Relaxed structures from a DFT study of an O vacancy near the interface of HfO2/SiO2 on Si(001) (model 2)

They can include metastable forms and reference structures, such as a clean host or a free molecule. Learned potentials proposed many of the starting structures, and made any amorphous part.

A periodic cell (H4Hf33O129Si122, charge +2), relaxed in r2SCAN:
288
Lattice="10.8885 0 0 0 10.8885 0 -0.2638 -0.329 39.0348" pbc="T T T"
O 7.986 7.924 0.213
O 2.773 7.996 0.238
O 2.659 2.523 0.319
Si 9.032 9.136 0.561
Si 1.553 1.395 0.749
Si 7.361 1.612 0.741
Si 1.689 6.846 0.703
Si 3.871 9.129 0.749
Si 8.991 3.397 0.789
Si 3.785 3.601 0.819
Si 6.907 6.811 0.758
Si 10.794 7.992 1.765
Si 5.467 2.457 1.946
Si 10.794 2.494 2.011
Si 8.073 5.19 1.992
Si 2.678 10.678 2.022
Si 2.686 5.241 2.093
Si 5.394 7.979 2.098
Si 8.123 10.709 2.069
Si 9.502 6.599 3.251
Si 1.246 9.298 3.283
Si 4.09 1.125 3.352
Si 9.545 1.094 3.426
Si 1.25 3.894 3.375
Si 6.713 3.87 3.38
Si 4.064 6.575 3.435
Si 6.726 9.377 3.42
Si 2.683 2.516 4.67
Si 8.118 2.495 4.697
Si 10.805 5.267 4.712
Si 2.628 7.955 4.677
Si 8.136 7.955 4.663
Si 5.391 5.206 4.777
Si -0.021 10.625 4.758
Si 5.368 10.688 4.789
Si 1.344 1.141 6.052
Si 6.755 1.168 6.088
Si 4.006 3.86 6.098
Si 9.454 3.877 6.059
Si 1.294 6.604 6.064
Si 6.774 6.599 6.056
Si 3.981 9.301 6.076
Si 9.468 9.29 6.086
Si -0.044 2.505 7.387
Si 5.397 2.52 7.446
Si 2.644 5.244 7.428
Si 8.104 5.235 7.426
Si 5.372 7.938 7.404
Si 10.83 7.94 7.44
Si 2.657 10.675 7.444
Si 8.099 10.673 7.426
Si 4.035 1.143 8.773
Si 9.471 1.159 8.76
Si 1.287 3.872 8.77
Si 6.749 3.896 8.807
Si 4.009 6.598 8.794
Si 9.461 6.582 8.784
Si 1.286 9.313 8.799
Si 6.73 9.296 8.765
Si 2.676 2.52 10.098
Si 8.153 2.546 10.141
Si 10.799 5.213 10.134
Si 8.093 7.94 10.129
Si 10.772 10.65 10.127
Si 5.378 10.658 10.114
Si 5.367 5.245 10.158
Si 2.655 7.968 10.169
Si 1.276 1.149 11.382
Si 6.777 1.134 11.406
Si 4.023 3.858 11.499
Si 1.242 6.585 11.476
Si 6.742 6.601 11.512
Si 4.032 9.339 11.526
Si 9.412 9.295 11.525
Si 9.484 3.902 11.58
Si 0.03 2.48 12.827
Si 5.449 2.455 12.772
Si 2.613 5.235 12.803
Si 2.593 10.734 12.778
Si 8.052 5.253 12.937
Si 10.752 7.904 12.878
Si 5.437 8.001 12.881
Si 8.049 10.7 12.852
Si 9.502 1.139 14.13
Si 3.969 1.22 14.103
Si 4.018 6.594 14.099
Si 1.264 9.328 14.114
Si 1.367 3.825 14.246
Si 6.724 3.775 14.249
Si 6.672 9.451 14.335
Si 9.341 6.654 14.367
Si 4.964 4.87 15.329
Si 3.387 3.098 15.421
Si 10.515 4.886 15.385
Si 2.822 8.137 15.365
Si 8.366 2.611 15.537
Si 4.877 10.509 15.55
Si 10.654 10.501 15.466
Si 8.286 8.428 15.703
O 9.411 3.806 15.919
O 3.879 9.259 15.932
O 9.53 9.436 16.053
H 0.415 0.248 16.647
O 2.101 7.409 16.637
O 0.381 5.311 16.747
H 5.26 5.21 16.752
O 8.028 1.836 16.941
O 5.06 0.369 17.004
O 3.801 2.7 16.994
O 7.565 8.275 17.199
Si 1.157 6.456 17.502
Si 4.641 1.664 17.897
O 0.007 7.389 18.167
Si 7.584 1.417 18.436
O 7.568 10.666 18.544
O 6.068 2.03 18.625
O 2.065 5.603 18.554
Si 7.553 9.057 18.616
O 3.559 1.474 19.127
O 3.864 7.395 19.068
O 4.128 9.933 19.4
O 8.625 1.998 19.55
O 6.296 8.503 19.519
O 8.826 8.511 19.499
Si 10.334 7.886 19.573
Si 3.039 6.146 19.694
Si 4.721 8.513 19.852
Si 3.623 0.323 20.217
O 4.137 5.112 20.234
O 0.537 8.778 20.299
O 9.989 6.567 20.525
O 10.468 3.748 20.583
O 6.748 5.77 20.716
Si 9.632 2.344 20.787
O 2.007 6.548 20.919
O 2.224 -0.138 20.958
O 10.714 1.101 20.98
Si 5.393 5.075 21.245
O 4.576 0.71 21.45
O 4.21 8.335 21.411
Hf 8.226 6.73 21.571
O 5.575 3.533 21.666
Hf 1.96 8.5 21.671
Hf 0.219 5.228 21.771
O 6.98 10.522 21.825
Si 1.004 0.524 21.907
O 8.784 2.395 22.19
O 9.06 8.706 22.3
Si 5.617 0.226 22.543
O 6.767 7.932 22.55
O 9.114 5.442 22.704
Si 7.611 9.33 22.725
O 0.68 9.998 22.692
O 5.042 5.723 22.765
O 1.617 1.583 22.923
O 0.539 7.316 22.954
O -0.038 3.784 23.115
O 2.054 4.987 23.124
O 5.972 1.485 23.53
O 2.856 8.182 23.504
Hf 5.351 3.603 23.593
Hf 4.87 7.753 23.551
O 5.226 9.935 23.608
Hf 9.07 3.342 23.881
Hf 10.393 8.813 23.947
Hf 1.594 3.179 24.119
O 7.851 9.882 24.24
O 3.668 2.82 24.34
O 7.159 3.997 24.27
Hf 1.949 6.527 24.424
O 8.961 7.667 24.908
O -0.148 2.424 25.223
O 3.789 6.574 25.167
O 6.125 7.524 25.19
Hf 6.615 0.456 25.279
O 8.237 1.885 25.267
O 0.63 5.248 25.364
O -0.048 10.251 25.369
O 0.658 7.837 25.605
O 5.205 4.402 25.857
O 9.085 4.488 25.928
O 2.021 3.373 26.15
Hf 9.953 6.335 26.103
Hf 7.552 8.611 26.247
Hf 9.774 0.861 26.286
O 5.825 1.985 26.304
Hf 3.897 2.781 26.442
Hf 7.158 3.636 26.382
O 5.627 10.064 26.409
O 8.164 10.552 26.594
Hf 5.181 6.338 26.678
Hf 0.215 3.734 27.019
Hf 1.098 9.401 27.005
O 3.296 1.005 27.242
O 3.002 8.929 27.305
O 9.027 7.686 27.416
O 6.854 5.289 27.5
O 9.747 2.328 27.706
O 6.341 7.813 27.698
O 0.08 0.042 27.881
O -0.181 5.605 27.873
Hf 4.487 10.257 28.119
O 3.83 6.254 28.203
O 7.344 2.897 28.325
O 3.818 3.514 28.343
O 1.112 2.734 28.539
O 0.785 8.132 28.515
O 6.467 10.202 29.026
Hf 2.837 1.812 29.198
Hf 9.942 7.229 29.229
Hf 2.769 7.76 29.198
O 4.703 1.019 29.35
Hf 10.522 1.415 29.439
O 2.537 10.443 29.407
Hf 6.663 1.359 29.518
Hf 7.182 4.613 29.476
O 4.483 8.67 29.554
O 8.655 0.723 29.659
O 8.877 5.578 29.737
Hf 6.448 8.194 29.671
Hf 4.125 4.777 29.956
O 5.913 6.125 29.95
O 8.555 8.522 30.045
O 5.688 3.325 30.227
O 2.713 6.085 30.49
O 1.405 1.334 30.581
O 2.886 3.299 30.831
O 10.458 2.947 31.019
O -0.162 6.601 30.996
O 1.92 8.336 31.049
O 10.511 10.453 31.016
Hf 8.53 10.319 31.228
Hf 1.749 10.299 31.286
O 7.866 3.944 31.363
O 6.994 1.213 31.465
Hf 9.697 4.843 31.533
O 6.655 9.1 31.584
Hf 1.349 2.823 32.029
O 4.92 4.812 32.123
Hf 1.576 6.605 32.114
O 3.54 10.355 32.249
Hf 6.204 3.011 32.261
O 0.759 4.701 32.449
O 4.922 7.519 32.683
O 4.727 1.793 32.915
O 1.295 0.819 32.966
Si 5.97 8.667 32.963
O 9.069 5.649 33.228
Si 4.566 5.978 33.208
O 8.406 10.55 33.302
Si 4.291 0.337 33.358
O 2.989 6.043 33.437
O 0.816 7.845 33.643
O 5.635 10.203 33.769
O 6.746 3.501 34.099
O 7.109 8.404 34.106
O 1.539 2.712 34.436
Si 7.412 9.989 34.402
Si 1.767 1.029 34.501
O 5.507 5.807 34.496
O 3.294 0.52 34.661
Si 9.249 5.41 34.792
O 10.167 4.071 34.996
Si 0.601 7.319 35.085
Si 6.461 4.67 35.158
O 10.11 6.662 35.468
Si 0.718 3.637 35.568
O 7.879 5.329 35.61
O 0.845 0.416 35.663
O 1.589 4.961 35.827
O 7.533 10.364 35.927
O 1.673 7.469 36.231
O 5.669 4.197 36.474
O 9.446 0.931 36.881
O 0.543 2.69 36.852
Si 0.152 1.111 36.985
Si 2.115 6.03 36.955
O 3.706 5.982 37.04
Si 8.242 -0.056 37.337
Si 4.871 4.993 37.63
O 8.917 9.584 38.125
O 7.105 0.706 38.189
O 0.725 0.481 38.337
O 1.207 5.779 38.255
H 9.071 3.41 38.413
O 4.112 3.866 38.461
O 5.902 5.888 38.462
H 4.233 9.379 38.563

A periodic cell (H4Hf33O129Si122, charge +2), relaxed in HSE06:
288
Lattice="10.8885 0 0 0 10.8885 0 -0.2638 -0.329 39.0348" pbc="T T T"
O 2.755 7.868 0.202
O 7.986 7.931 0.206
O 2.682 2.536 0.39
Si 9.032 9.142 0.552
Si 6.906 6.811 0.726
Si 3.823 9.055 0.72
Si 1.56 1.414 0.771
Si 7.377 1.609 0.764
Si 8.998 3.39 0.831
Si 1.654 6.769 0.812
Si 3.803 3.606 0.894
Si 10.772 7.984 1.795
Si 5.482 2.434 1.977
Si 10.797 2.484 2.049
Si 8.057 5.191 1.992
Si 2.659 10.637 1.996
Si 5.38 7.955 2.081
Si 8.124 10.693 2.079
Si 2.694 5.209 2.193
Si 4.082 1.081 3.34
Si 9.485 6.583 3.266
Si 1.239 9.284 3.296
Si 9.543 1.074 3.442
Si 1.238 3.864 3.431
Si 6.717 3.861 3.394
Si 6.712 9.357 3.411
Si 4.081 6.572 3.473
Si 2.684 2.472 4.681
Si 8.12 2.483 4.703
Si 10.787 5.254 4.732
Si 2.626 7.947 4.691
Si 8.119 7.938 4.665
Si 5.398 5.187 4.799
Si -0.025 10.605 4.772
Si 5.36 10.662 4.788
Si 1.342 1.115 6.066
Si 6.748 1.15 6.081
Si 4.002 3.832 6.099
Si 9.447 3.858 6.074
Si 1.288 6.59 6.069
Si 6.773 6.582 6.07
Si 3.978 9.286 6.088
Si 9.457 9.269 6.087
Si -0.046 2.485 7.39
Si 5.395 2.497 7.445
Si 2.638 5.22 7.421
Si 8.099 5.216 7.435
Si 5.365 7.917 7.407
Si 10.822 7.922 7.441
Si 8.09 10.655 7.419
Si 2.653 10.653 7.454
Si 4.032 1.125 8.773
Si 9.464 1.139 8.752
Si 1.284 3.853 8.767
Si 6.743 3.874 8.806
Si 4.002 6.574 8.788
Si 9.458 6.563 8.786
Si 1.278 9.291 8.798
Si 6.725 9.277 8.759
Si 2.673 2.502 10.093
Si 8.15 2.526 10.133
Si 5.359 5.223 10.149
Si 10.795 5.192 10.127
Si 8.086 7.922 10.122
Si 5.375 10.637 10.107
Si 10.763 10.63 10.117
Si 2.648 7.943 10.159
Si 1.269 1.13 11.366
Si 6.774 1.113 11.392
Si 4.02 3.838 11.493
Si 1.238 6.563 11.464
Si 6.734 6.579 11.498
Si 4.027 9.315 11.51
Si 9.405 9.277 11.515
Si 9.48 3.881 11.569
Si 5.45 2.433 12.756
Si 0.026 2.458 12.812
Si 2.607 5.213 12.79
Si 2.587 10.713 12.753
Si 8.042 10.682 12.839
Si 8.045 5.232 12.918
Si 10.746 7.883 12.857
Si 5.429 7.976 12.865
Si 9.497 1.121 14.114
Si 3.966 1.194 14.073
Si 4.01 6.571 14.083
Si 1.26 9.307 14.085
Si 1.365 3.8 14.227
Si 6.725 3.752 14.229
Si 9.334 6.634 14.34
Si 6.665 9.426 14.311
Si 4.958 4.84 15.298
Si 2.811 8.118 15.344
Si 3.385 3.068 15.388
Si 10.513 4.87 15.357
Si 10.652 10.478 15.436
Si 8.369 2.595 15.524
Si 4.871 10.483 15.519
Si 8.283 8.406 15.677
O 9.408 3.796 15.889
O 3.872 9.238 15.893
O 9.532 9.407 16.006
H 0.411 0.216 16.621
O 2.077 7.408 16.615
H 5.253 5.179 16.719
O 0.383 5.303 16.71
O 8.042 1.827 16.929
O 5.058 0.344 16.968
O 3.8 2.667 16.956
O 7.57 8.263 17.173
Si 1.151 6.44 17.481
Si 4.642 1.636 17.863
O -0.003 7.352 18.162
Si 7.589 1.399 18.418
O 2.07 5.581 18.515
O 7.578 10.648 18.518
O 6.069 2.002 18.585
Si 7.547 9.04 18.591
O 3.861 7.365 19.023
O 3.565 1.448 19.093
O 4.098 9.906 19.37
O 8.617 1.977 19.541
O 6.277 8.496 19.477
O 8.81 8.482 19.481
Si 10.318 7.861 19.558
Si 3.036 6.124 19.661
Si 4.702 8.489 19.813
Si 3.613 0.301 20.188
O 4.135 5.1 20.213
O 0.517 8.757 20.278
O 9.969 6.554 20.52
O 10.452 3.735 20.565
O 6.741 5.757 20.711
Si 9.623 2.333 20.779
O 2.21 -0.149 20.924
O 1.991 6.522 20.875
O 10.708 1.094 20.974
Si 5.385 5.057 21.226
O 4.566 0.682 21.419
O 4.181 8.294 21.361
O 5.568 3.516 21.642
Hf 8.214 6.714 21.572
Hf 1.954 8.471 21.636
Hf 0.207 5.21 21.755
O 6.95 10.494 21.836
Si 1.002 0.507 21.885
O 8.778 2.386 22.181
O 9.028 8.705 22.325
Si 5.572 0.18 22.537
O 6.749 7.9 22.545
O 9.114 5.425 22.692
Si 7.569 9.306 22.74
O 0.684 9.979 22.664
O 5.03 5.688 22.75
O 1.619 1.556 22.908
O 0.528 7.293 22.931
O -0.042 3.757 23.089
O 2.031 4.969 23.114
O 5.922 1.43 23.537
Hf 4.849 7.741 23.545
O 2.834 8.135 23.46
O 5.136 9.862 23.539
Hf 5.344 3.597 23.565
Hf 9.07 3.34 23.869
Hf 10.408 8.798 23.927
Hf 1.58 3.154 24.098
O 7.149 3.972 24.243
O 3.66 2.835 24.327
O 7.749 9.861 24.256
Hf 1.936 6.509 24.412
O 8.959 7.683 24.905
O -0.155 2.425 25.21
O 3.762 6.6 25.179
O 6.096 7.546 25.196
Hf 6.634 0.504 25.302
O 8.244 1.899 25.276
O 0.61 5.248 25.368
O -0.065 10.236 25.356
O 0.65 7.823 25.575
O 5.197 4.457 25.825
O 9.064 4.505 25.9
O 2.01 3.372 26.124
Hf 9.944 6.346 26.107
Hf 7.555 8.627 26.224
Hf 9.79 0.866 26.292
O 5.814 2.048 26.277
Hf 3.905 2.863 26.409
Hf 7.145 3.685 26.361
O 5.609 10.14 26.419
O 8.177 10.564 26.577
Hf 5.149 6.395 26.706
Hf 0.213 3.74 27.013
Hf 1.073 9.37 26.999
O 3.34 1.129 27.338
O 2.984 9.04 27.282
O 9.038 7.706 27.417
O 6.818 5.313 27.498
O 9.784 2.324 27.706
O 6.358 7.854 27.683
O 0.116 0.048 27.865
O 10.655 5.589 27.871
Hf 4.47 10.309 28.13
O 7.352 2.921 28.292
O 3.849 3.682 28.301
O 3.826 6.399 28.252
O 1.136 2.779 28.54
O 0.785 8.097 28.509
O 6.502 10.268 28.996
Hf 2.952 2.064 29.21
Hf 9.948 7.232 29.248
Hf 2.731 7.97 29.349
O 4.67 1.008 29.45
Hf 10.596 1.424 29.446
Hf 6.671 1.383 29.496
Hf 7.192 4.622 29.46
O 4.562 8.726 29.548
O 2.494 10.151 29.509
O 8.686 0.798 29.66
Hf 6.501 8.258 29.651
O 8.847 5.628 29.788
Hf 4.168 4.994 29.937
O 5.97 6.187 29.933
O 8.613 8.595 30.061
O 5.669 3.38 30.186
O 1.568 1.368 30.545
O 2.818 6.277 30.591
O 2.891 3.5 30.794
O 10.528 2.975 30.988
O -0.12 6.539 30.978
O 10.536 10.624 31.043
O 1.762 8.384 31.229
Hf 8.541 10.406 31.234
O 7.881 3.9 31.327
O 6.997 1.226 31.437
Hf 1.75 10.35 31.365
Hf 9.689 4.845 31.558
O 6.675 9.134 31.59
Hf 1.403 2.904 31.988
O 5.02 4.891 32.087
Hf 6.187 3.038 32.217
Hf 1.563 6.599 32.219
O 3.511 10.32 32.374
O 0.721 4.702 32.512
O 4.684 1.805 32.791
O 4.942 7.569 32.752
O 1.38 1.02 33.016
Si 5.993 8.725 32.978
O 8.987 5.621 33.244
Si 4.615 6.002 33.207
O 8.42 -0.267 33.303
Si 4.303 0.384 33.375
O 3.047 5.956 33.422
O 5.672 10.275 33.775
O 0.843 7.503 33.878
O 6.639 3.431 34.101
O 7.134 8.475 34.119
Si 7.44 10.055 34.407
O 5.524 5.797 34.511
Si 1.86 1.22 34.554
O 1.668 2.901 34.554
O 3.372 0.67 34.707
Si 9.165 5.387 34.812
O 10.14 4.06 34.945
Si 6.392 4.598 35.165
Si 0.61 6.921 35.309
Si 0.686 3.761 35.573
O 7.821 5.183 35.644
O 9.957 6.603 35.572
O 0.902 0.608 35.681
O 1.343 5.293 35.816
O 7.579 10.432 35.931
O 5.564 4.155 36.473
O 1.498 7.55 36.504
O 9.478 1.001 36.905
O 0.535 2.855 36.892
Si 0.175 1.25 36.998
O 3.64 5.941 37.063
Si 2.081 6.183 37.186
Si 8.284 -0.008 37.345
Si 4.845 4.987 37.646
O 8.935 9.623 38.141
O 7.139 0.734 38.207
O 0.743 0.59 38.334
O 1.185 5.632 38.391
O 5.902 5.907 38.416
H 9.086 3.398 38.458
H 4.162 9.284 38.516
O 4.13 3.904 38.557

A periodic cell (H4Hf33O129Si122, charge +2), relaxed in HSE06:
288
Lattice="10.8885 0 0 0 10.8885 0 -0.2638 -0.329 39.0348" pbc="T T T"
O 2.78 7.897 0.233
O 8.023 7.937 0.247
O 2.708 2.558 0.409
Si 6.919 6.823 0.74
Si 3.852 9.073 0.747
Si 9.09 9.108 0.674
Si 1.589 1.425 0.759
Si 7.372 1.554 0.793
Si 8.985 3.366 0.829
Si 1.691 6.779 0.799
Si 3.837 3.611 0.926
Si 10.817 7.949 1.858
Si 5.498 2.417 2.009
Si 10.808 2.482 2.039
Si 8.062 5.178 1.996
Si 2.674 10.65 2.009
Si 5.402 7.965 2.106
Si 8.145 10.681 2.149
Si 2.713 5.218 2.199
Si 9.495 6.559 3.294
Si 1.269 9.292 3.325
Si 4.091 1.082 3.37
Si 1.25 3.867 3.429
Si 6.734 3.859 3.414
Si 9.571 1.089 3.47
Si 4.096 6.58 3.488
Si 6.723 9.352 3.459
Si 2.697 2.485 4.696
Si 8.145 2.495 4.728
Si 8.141 7.933 4.693
Si 2.654 7.958 4.718
Si 5.414 5.193 4.813
Si 10.808 5.247 4.755
Si 0 10.615 4.796
Si 5.372 10.669 4.821
Si 1.364 1.126 6.089
Si 6.77 1.161 6.102
Si 4.019 3.843 6.116
Si 9.47 3.864 6.105
Si 1.308 6.598 6.084
Si 6.791 6.583 6.093
Si 3.998 9.294 6.122
Si 9.479 9.277 6.106
Si -0.021 2.495 7.417
Si 2.661 5.235 7.441
Si 5.392 7.927 7.433
Si 8.115 10.668 7.438
Si 5.418 2.513 7.462
Si 8.123 5.228 7.46
Si -0.041 7.935 7.459
Si 2.676 10.669 7.48
Si 4.059 1.143 8.793
Si 9.488 1.152 8.776
Si 1.31 3.869 8.788
Si 6.765 3.889 8.828
Si 4.025 6.588 8.81
Si 9.483 6.581 8.805
Si 1.301 9.307 8.82
Si 6.752 9.293 8.78
Si 2.703 2.524 10.113
Si -0.065 5.213 10.146
Si 8.118 7.944 10.142
Si 10.79 10.649 10.142
Si 5.403 10.656 10.125
Si 8.177 2.545 10.154
Si 5.387 5.243 10.172
Si 2.675 7.963 10.18
Si 6.802 1.134 11.411
Si 1.298 1.155 11.387
Si 4.047 3.86 11.514
Si 1.264 6.585 11.485
Si 6.765 6.604 11.516
Si 4.055 9.338 11.529
Si 9.433 9.299 11.538
Si 9.509 3.905 11.588
Si 0.06 2.49 12.831
Si 5.48 2.459 12.774
Si 2.638 5.241 12.81
Si 2.618 10.739 12.772
Si 8.08 5.263 12.936
Si 10.777 7.909 12.88
Si 5.462 8.006 12.881
Si 8.073 10.709 12.858
Si 3.996 1.224 14.092
Si 9.53 1.152 14.128
Si 4.044 6.601 14.097
Si 1.292 9.335 14.106
Si 6.756 3.785 14.239
Si 1.396 3.835 14.251
Si 6.694 9.458 14.329
Si 9.366 6.663 14.366
Si 4.991 4.87 15.312
Si 3.416 3.102 15.403
Si 10.55 4.907 15.392
Si 2.85 8.149 15.359
Si 8.403 2.636 15.528
Si 4.902 10.519 15.54
Si 10.684 10.51 15.453
Si 8.312 8.441 15.694
O 9.444 3.83 15.911
O 3.907 9.271 15.912
O 9.562 9.441 16.02
H 0.443 0.25 16.638
O 2.128 7.427 16.628
H 5.289 5.209 16.733
O 0.414 5.342 16.75
O 8.058 1.865 16.924
O 5.084 0.384 16.989
O 3.825 2.705 16.973
O 7.595 8.312 17.19
Si 1.19 6.485 17.508
Si 4.673 1.68 17.88
O 0.049 7.423 18.172
Si 7.621 1.455 18.421
O 7.614 10.706 18.527
O 6.1 2.053 18.596
O 2.103 5.647 18.561
Si 7.59 9.099 18.603
O 3.6 1.502 19.118
O 3.905 7.438 19.075
O 4.156 9.966 19.397
O 8.658 2.056 19.523
O 6.331 8.554 19.504
O 8.867 8.557 19.475
Si 10.37 7.933 19.57
Si 3.073 6.199 19.701
Si 4.76 8.556 19.858
Si 3.645 0.353 20.209
O 4.167 5.168 20.248
O 0.571 8.822 20.296
O 10.017 6.621 20.523
O 10.505 3.812 20.557
O 6.778 5.848 20.717
Si 9.664 2.415 20.761
O 2.239 -0.1 20.933
O 2.037 6.608 20.916
O 10.734 1.16 20.951
Si 5.435 5.136 21.241
O 4.26 8.387 21.416
O 4.586 0.722 21.455
Hf 8.266 6.791 21.582
O 5.623 3.597 21.652
Hf 1.978 8.555 21.688
Hf 0.253 5.287 21.758
O 7.01 10.552 21.766
Si 1.022 0.578 21.872
O 8.812 2.477 22.154
O 9.107 8.732 22.274
Si 5.678 0.278 22.51
O 6.819 8 22.579
O 9.158 5.502 22.705
Si 7.678 9.399 22.693
O 0.698 10.072 22.687
O 5.09 5.774 22.764
O 1.658 1.646 22.857
O 0.582 7.411 22.968
O -0.005 3.836 23.08
O 2.062 5.07 23.131
O 6.037 1.547 23.474
O 2.923 8.239 23.507
Hf 5.391 3.629 23.579
Hf 4.923 7.769 23.559
O 5.352 10.027 23.647
Hf 9.097 3.419 23.852
Hf 10.421 8.905 23.99
Hf 1.636 3.229 24.057
O 8.003 10.024 24.156
O 3.702 2.831 24.291
O 7.177 4.042 24.285
Hf 1.971 6.62 24.445
O 8.965 7.785 24.932
O 3.834 6.586 25.142
Hf 6.642 0.454 25.209
O 8.246 1.923 25.208
O -0.129 2.482 25.153
O 6.158 7.528 25.219
O 0.655 5.333 25.375
O 0.056 10.325 25.416
O 0.664 7.914 25.61
O 5.218 4.368 25.865
O 9.111 4.572 25.866
O 2.051 3.407 26.076
Hf 9.962 6.441 26.086
Hf 9.781 0.904 26.202
O 5.84 1.966 26.252
Hf 7.508 8.636 26.324
Hf 3.903 2.734 26.391
Hf 7.196 3.608 26.384
O 5.688 10.047 26.4
O 8.183 10.583 26.545
Hf 5.187 6.299 26.68
Hf 0.226 3.833 26.901
O 3.229 0.926 27.137
Hf 1.169 9.57 27.155
O 3.03 8.817 27.269
O 8.969 7.686 27.43
O 9.654 2.49 27.545
O 6.855 5.24 27.515
O 6.278 7.794 27.747
O -0.03 0.193 27.88
O 10.675 5.66 27.859
Hf 4.475 10.166 28.058
O 3.811 6.159 28.172
O 3.775 3.402 28.305
O 1.066 2.816 28.432
O 7.294 2.823 28.359
O 0.738 8.167 28.515
Hf 2.704 1.717 29.091
O 6.407 10.144 29.07
O 2.279 10.364 29.143
Hf 9.893 7.207 29.221
Hf 2.726 7.646 29.154
O 4.586 0.928 29.291
Hf 10.324 1.686 29.272
Hf 7.126 4.549 29.502
Hf 6.567 1.287 29.55
O 4.386 8.643 29.556
O 8.647 0.682 29.724
O 8.803 5.572 29.745
Hf 6.341 8.111 29.747
Hf 4.049 4.661 29.928
O 5.83 6.044 29.94
O 8.422 8.442 30.013
O 5.633 3.223 30.227
O 1.128 1.269 30.407
O 2.619 5.966 30.42
O 2.796 3.154 30.738
O 10.332 3.068 30.868
O 10.651 6.632 31.011
O 1.964 8.273 31.032
Hf 1.5 10.221 31.094
O 10.396 10.019 31.233
Hf 8.466 10.193 31.214
O 7.786 3.947 31.396
O 6.931 1.152 31.484
Hf 9.585 4.918 31.571
O 6.635 9.059 31.665
Hf 1.195 2.816 31.874
O 3.179 -0.212 31.995
O 4.884 4.716 32.082
Hf 1.529 6.571 32.111
Hf 6.136 2.932 32.291
O 0.649 4.673 32.406
O 4.977 7.419 32.644
O 0.974 1.028 32.925
O 4.663 1.754 32.939
Si 5.818 8.722 33.018
Si 4.024 0.333 33.239
Si 4.555 5.902 33.15
O 8.931 5.733 33.259
O 2.983 5.948 33.339
O 8.52 10.39 33.353
O 5.089 10.034 33.621
O 0.821 7.476 33.794
O 6.691 3.415 34.136
O 6.923 8.455 34.234
Si 1.549 1.176 34.429
O 3.014 0.539 34.523
O 1.506 2.869 34.479
O 5.42 5.702 34.484
Si 7.807 9.732 34.557
Si 9.116 5.467 34.818
O 10.057 4.12 34.947
Si 6.375 4.591 35.168
Si 0.621 6.926 35.242
Si 0.613 3.765 35.529
O 0.642 0.618 35.628
O 7.76 5.299 35.635
O 9.957 6.672 35.556
O 1.316 5.281 35.766
O 7.861 10.177 36.046
O 1.54 7.535 36.425
O 5.6 4.153 36.51
O 0.496 2.889 36.872
Si 0.131 1.291 37.02
O 3.636 5.899 37.045
O 9.428 1.07 37.09
Si 2.078 6.155 37.12
Si 8.366 -0.077 37.491
Si 4.866 4.997 37.663
O 0.818 0.624 38.295
O 7.112 0.581 38.259
O 9.096 9.62 38.299
O 1.196 5.674 38.363
O 5.899 5.963 38.417
H 9.062 3.403 38.463
H 4.197 9.306 38.548
O 4.188 3.921 38.607
